First-principles data

Within LAK, Pb4CGe3 [P-4m2] (under biaxial strain of +3% in the (001) plane) is found to have a density of states within about 0.2 eV of the Fermi level of 0.236 states/eV per atom.